Compound; Symmetry; Theory; Resistivity × MFP, worst axis [×10⁻¹⁶ Ω m²]
CaCuZn; C2/m; DFT-r2SCAN; 18.2